First-principles data

Task: estimate the PBEsol on r²SCAN geometries result for vacancy-mediated migration of silicon in V₂AlC (space group P6₃/mmc) (on Al's site, paired with a vacancy of Al) (remark: not checked against measurements).
Answer: impurity–vacancy binding energy (positive if attractive) 0.19 eV

Task: estimate the ωB97M-V//ωB97X-D3(BJ) result for the reactant complex of the gas-phase reaction Hf(CH3)2Cp2 + SiF(OH)(OSiH3)2 → Hf(OSiF(OSiH3)2)(CH3)2Cp + CpH (singlet; second reactant: a molecular model of a silanol beside a fluoride; surface modeled: silica) (remark: not checked against measurements).
Answer: enthalpy relative to the separated reactants at 298 K -28.6 kJ/mol

Task: estimate the DD-RSH-CAM result for calcium replacing aluminum in α-Al₂O₃ (space group R-3c) (remark: a lower state may be missing; a charge may not be stable; the host's gap may be too wide; this method missed its lab check).
Answer: trap level Et − Ev (0/-1) 2.18 eV and trap depth Ec − Et (0/-1) 7.80 eV

Q: What does ωB97M(2)//PBE0-D3(BJ) give for the gas-phase reaction SiMe4 + NH3 → SiMe3(NH2) + CH4?
A: The molar enthalpy of reaction, Δ_rH_m, at 298 K is -57.0 kJ/mol.

Q: What does transition-state theory on r²SCAN+rVV10 give for the reaction [C6H15O3Si]* + RuCp2 → C5H5* + [C6H15O3Si]Ru(C5H5)* (RuCp2 = bis(cyclopentadienyl)ruthenium) at a full inhibitor layer of trimethoxy(propyl)silane (bound by Si(nPr)(OMe)3 → SiC6H15O3* + ½ H2; 1.9 per nm²) on bare Ru(0001) (1.57 nm² cell, gas at 10 Pa) (remark: not checked against measurements; a structure isn't fully relaxed; from a constrained structure, not a true saddle; the final products' energy is unknown; with estimated vibrations)?
A: The common logarithm of the net per-site reaction rate in s⁻¹ at 150 °C, competition from other reactions ignored is -45.6, the common logarithm of the net per-site reaction rate in s⁻¹ at 250 °C, competition from other reactions ignored is -37.0 and the common logarithm of the net per-site reaction rate in s⁻¹ at 350 °C, competition from other reactions ignored is -31.0.

Task: estimate the r²SCAN + spin-orbit coupling result for Nb₅Cu₄Si₄ (space group I4/m) (r2SCAN structure).
Answer: a-axis ρ₀λ figure of merit in the constant-mean-free-path approximation 32.5 ×10⁻¹⁶ Ω m², ρλ along the c axis at constant λ 23.6 ×10⁻¹⁶ Ω m² and ρλ (constant λ, from direction-averaged σ) 28.8 ×10⁻¹⁶ Ω m²

Q: What does harmonic transition-state theory on RPBE//rev-vdW-DF2 give for Ta(NH₃)I₂(ads) → Ta(NH₃)I(ads) + I(ads) on ε-TaN(10-11) (N termination)?
A: The log10 of the forward rate constant in s⁻¹ at 200 °C is 12.5, the log10 of the forward rate constant in s⁻¹ at 300 °C is 12.5, the log10 of the forward rate constant in s⁻¹ at 400 °C is 12.5 and the base-10 logarithm of the per-site reverse rate constant in s⁻¹ at 300 °C and unit coverages is 10.5.

Task: estimate the ωB97M-V//ωB97X-D3(BJ) result for Cl atom loss from gas-phase GeFCl⁻ to give GeF⁻ (remark: not checked against measurements).
Answer: energy change on dissociation at 0 K 4.41 eV

Task: estimate the rev-vdW-DF2 result for the reaction (Cp)* → cyclo[CCHCHCHCH]* + H* on W(110) (remark: not checked against measurements).
Answer: reaction energy at infinite separation of the adsorbed species -0.29 eV

Task: estimate the RPBE on r²SCAN geometries result for Sn at an Ru site in a-Ru₅₀Ta₅₀ (mean over sites) (remark: not checked against measurements; a learned potential made the glass; only 2 sites gave a value).
Answer: substitutional energy with respect to bulk tin and bulk ruthenium 0.68 eV

Task: estimate the transition-state theory on optB88-vdW//r²SCAN+rVV10 result for trimethylgallium adsorbed on a full inhibitor layer of aniline (bound by aniline → C6H6N* + ½ H2; 2.6 per nm²) on Mo(110) (clean surface) (1.54 nm² cell, gas at 10 Pa) (remark: not checked against measurements; with estimated vibrations).
Answer: log10(equilibrium coverage) of the molecularly adsorbed species at 250 °C, as a fraction of sites and with reactions neglected -5.6

Q: What does r²SCAN give for cleavage through a sheet of Hf on Al sites in the (111) plane of Al (space group Fm-3m) (3.63 Hf per nm² or 1 per 4 primitive cells of the plane, neutral cell, cut between atomic planes 2.30 Å apart)?
A: The energy per unit area to pull the two half-crystals rigidly apart by 0.25 Å is 0.156 J/m2, the energy per unit area to pull the two half-crystals rigidly apart by 0.45 Å is 0.421 J/m2, the energy per unit area to pull the two half-crystals rigidly apart by 0.52 Å is 0.522 J/m2, the energy per unit area to pull the two half-crystals rigidly apart by 0.65 Å is 0.710 J/m2, the energy per unit area to pull the two half-crystals rigidly apart by 0.9 Å is 1.037 J/m2 and the energy per unit area to pull the two half-crystals rigidly apart by 1.4 Å is 1.518 J/m2.

Task: estimate the r²SCAN result for hafnium replacing beryllium in wurtzite BeO.
Answer: nearest-neighbour distance dNN of Hf (neighbour: O), charge -1 2.00 Å, Hf displacement from the ideal lattice site, charge state -1 0.52 Å, nearest-neighbour distance dNN of Hf (neighbour: O), charge -3 1.97 Å, Hf displacement from the ideal lattice site, charge state -3 0.39 Å, nearest-neighbour distance dNN of Hf (neighbour: O), charge -4 1.99 Å and Hf displacement from the ideal lattice site, charge state -4 0.42 Å

Task: estimate the r²SCAN+rVV10 result for one niobium atom on an unsupported, defect-free monolayer of 1T-ZrS₂ (where it lands) (remark: this method missed its lab check).
Answer: distance of the atom from the monolayer mid-plane 2.32 Å

Task: estimate the HSE06 result for Ag on Si's site in zinc-blende SiGe (space group F-43m) (an ordered alloy, in its lowest form at each charge) (remark: the spin is unsure; not checked against measurements).
Answer: ΔEf (q = 0) at a hydrostatic volume change ΔV/V0 = -1.5% 61 meV, ΔEf (q = 0) at a hydrostatic volume change ΔV/V0 = +1.5% -61 meV, change in defect formation energy at -2% biaxial strain in the (001) plane, most favorable orientation, charge state 0 -155 meV, change in defect formation energy at +2% biaxial strain in the (001) plane, most favorable orientation, charge state 0 -276 meV, strain-induced shift in formation energy for the lowest-energy defect orientation, uniaxial stress along [110], -1% strain, q = 0 21 meV and strain-induced shift in formation energy for the lowest-energy defect orientation, uniaxial stress along [110], +1% strain, q = 0 -82 meV

Task: estimate the ωB97X-D3(BJ) result for gaseous Al(acac)3⁺ (doublet, cation of: tris(acetylacetonato)aluminium).
Answer: Hirshfeld charge on Al 0.47 e, least positive Hirshfeld charge on one acetylacetonato ligand -0.04 e, most positive Hirshfeld charge on one acetylacetonato ligand 0.61 e, Al Hirshfeld spin population 0.01, lowest Hirshfeld spin population on one acetylacetonato ligand 0.00 and highest Hirshfeld spin population on one acetylacetonato ligand 0.98